Computed values

(2×1)-O/Mo(110) with 1/2 ML of O at 3-fold sites, reaction Ru(tmm)(CO)3 → RuC6H6O2* + CO* (Ru(tmm)(CO)3 = tricarbonyl(trimethylenemethane)ruthenium) at a full inhibitor layer of aniline (bound by aniline → C6H6N* + ½ H2; 3.9 per nm²), less one molecule per cell,, 1.82 nm² cell; r2SCAN+rVV10 (remark: not checked against measurements); reaction energy (from the separated reactants to the adsorbed products) 0.31 eV
a-Si3N4 with 4.3 F/nm² and 4.3 NH/nm², bis(ethylbenzene)molybdenum adsorbed, 1.16 nm² cell; r2SCAN+rVV10 (remark: crowded by its periodic images; one patch of a glass that a learned potential made; the slab has a lower form); change in the cell's dipole moment on adsorption (positive if its positive end points outward) 0.10 e Å; zero-point correction to the adsorption energy 0.02 eV; harmonic entropy of adsorption (250 °C, 1 bar) -191 J/(mol K)
Si0.5Ge0.5(100), with OH on each dimer's Si and H on its Ge, on alternate sides of the row, reaction Ru(EtCp)2 → Ru(EtCp)* + EtCp* (with further changes of bonds, opening one of the surface's Si-Ge bonds; Ru(EtCp)2 = bis(ethylcyclopentadienyl)ruthenium), 1.22 nm² cell; r2SCAN+rVV10 (remark: one random arrangement of the alloy); lower bound on the transition state's imaginary frequency 95 cm-1
bare (0001) face of ruthenium, tris(acetylacetonato)rhodium adsorbed on a full inhibitor layer of aniline (bound by aniline → C6H6N* + ½ H2; 1.9 per nm²), 1.57 nm² cell; transition-state theory on rev-vdW-DF2//r2SCAN+rVV10 (remark: not checked against measurements; with estimated vibrations); Arrhenius activation energy of molecular desorption (250 °C) 0.71 eV; log10 of the rate constant of molecular desorption in s⁻¹ (150 °C) 10.3; log10 of the rate constant of molecular desorption in s⁻¹ (250 °C) 11.9; log10 of the rate constant of molecular desorption in s⁻¹ (350 °C) 13.0
a-HfO2 (6.7 OH/nm²), reaction [C6H6N]* + Hf(OiPr)4 → OiPr* + [C6H6N]Hf(OiPr)3 (Hf(OiPr)4 = tetraisopropoxohafnium) at a full inhibitor layer of aniline (bound by aniline + OH* → C6H6N* + H2O; 4.2 per nm²), 1.19 nm² cell, gas at 10 Pa; transition-state theory on HSE06-D3(BJ)//r2SCAN+rVV10 (remark: not checked against measurements; one patch of a glass that a learned potential made; the separated products may be too high; with estimated vibrations); Arrhenius activation energy of desorption of the gaseous product (250 °C) 1.07 eV; log10 of the rate constant of desorption of the gaseous product in s⁻¹ (250 °C) 10.0
wurtzite CoO(0001) with 5.7 bridging OH per nm² (a model of cobalt's native oxide), reaction Ru(tmm)(CO)3 → Ru(tmm)(CO)2* + CO (Ru(tmm)(CO)3 = tricarbonyl(trimethylenemethane)ruthenium) at a full inhibitor layer of (dimethylamino)trimethylsilane (bound by SiMe3(NMe2) + H* → SiC3H9* + C2H7N; 2.8 per nm²), less one molecule per cell,, 1.40 nm² cell, gas at 10 Pa; transition-state theory on optB88-vdW//r2SCAN+rVV10 (remark: not checked against measurements; this method nearly closes the oxide's gap; with estimated vibrations); log10 of the rate constant of the reaction from the adsorbed state in s⁻¹ (250 °C) -3.5
bare (111) face of copper, reaction Ru(tmm)(CO)3 → Ru(CO)3* + tmm* (Ru(tmm)(CO)3 = tricarbonyl(trimethylenemethane)ruthenium) at a full inhibitor layer of 1,3-diisopropylimidazol-2-ylidene (bound by IiPr → IiPr*; 1.3 per nm²), 1.48 nm² cell, gas at 10 Pa; transition-state theory on optB88-vdW//r2SCAN+rVV10 (remark: not checked against measurements; from a constrained structure, not a true saddle; the top may be a constrained point on the way into the layer; with estimated vibrations); log10 of the net rate per site in s⁻¹, ignoring competing reactions (150 °C) -12.9; log10 of the net rate per site in s⁻¹, ignoring competing reactions (250 °C) -11.7; log10 of the net rate per site in s⁻¹, ignoring competing reactions (350 °C) -11.8
amorphous SiO2 with 4.1 OH per nm², reaction OH* + Si(nBu)(OH)3 → C4H11O3Si* + H2O (Si(nBu)(OH)3 = butyltrihydroxysilane), 1.45 nm² cell, gas at 10 Pa; transition-state theory on HSE06-D3(BJ)//r2SCAN+rVV10 (remark: r2SCAN+rVV10 missed its lab check on sticking probabilities; a higher saddle may lie on the way; one patch of a glass that a learned potential made; the adsorbed and transition states count from slightly different forms of the surface; the reference surface relaxed to a lower form; the slab has a lower form); log10 of the rate constant of the reaction from the adsorbed state in s⁻¹ (250 °C) -1.5
clean (100)-oriented TiN surface, RuO4 adsorbed on a full inhibitor layer of butanoic acid (bound by nPrCOOH → C4H7O2* + ½ H2; 5.6 per nm²), 1.78 nm² cell, gas at 10 Pa; transition-state theory on optB88-vdW//r2SCAN+rVV10 (remark: not checked against measurements; each molecule is taken to wait as the bound ion; the adsorbed precursor is ionized, so this holds only at about one per cell; with estimated vibrations); log10 of the equilibrium fractional coverage by the intact molecule, ignoring reactions (250 °C) -0.7
disordered RuO2 layer on Ru(0001), with 3.8 OH per nm² (a model of ruthenium's native oxide), bis(ethylcyclopentadienyl)ruthenium adsorbed on a full inhibitor layer of butylphosphonic acid (bound by BuPO3H2 + OH* → PC4H10O3* + H2O; 3.8 per nm²), 1.57 nm² cell, gas at 10 Pa; transition-state theory on optB88-vdW//r2SCAN+rVV10 (remark: not checked against measurements; its electronic state is in doubt; one patch of a glass that a learned potential made; with estimated vibrations); log10 of the equilibrium fractional coverage by the intact molecule, ignoring reactions (250 °C) -4.4
amorphous WO3 with an OH density of 4.1 nm⁻², as a model of native W oxide, reaction O-H* + HfCl4 → O-HfCl3* + HCl at a full inhibitor layer of butylphosphonic acid (bound by BuPO3H2 + OH* → PC4H10O3* + H2O; 1.4 per nm²), 1.46 nm² cell, gas at 10 Pa; transition-state theory on ωB97M-V//r2SCAN+rVV10 (remark: not checked against measurements; one patch of a glass that a learned potential made; with estimated vibrations); log10 of the rate constant of the reaction from the adsorbed state in s⁻¹ (250 °C) 5.6
amorphous MoO3 slab with a surface OH density of 4.1 per nm², modeling the native oxide on molybdenum, reaction O-H* + MoO2Cl2 → O-MoO2Cl* + HCl at a full inhibitor layer of pyridine (bound by pyridine → C5H4N* + H*; 2.0 per nm²), less one molecule per cell,, 1.46 nm² cell, gas at 10 Pa; transition-state theory on HSE06-D3(BJ)//r2SCAN+rVV10 (remark: not checked against measurements; a lower path may exist; a structure isn't fully relaxed; from a constrained structure, not a true saddle; its electronic state is in doubt; one patch of a glass that a learned potential made; the constraint may raise the top; with estimated vibrations); log10 of the net rate per site in s⁻¹, ignoring competing reactions (250 °C) -3.5; log10 of the net rate per site in s⁻¹, ignoring competing reactions (400 °C) -3.0; log10 of the net rate per site in s⁻¹, ignoring competing reactions (550 °C) -2.6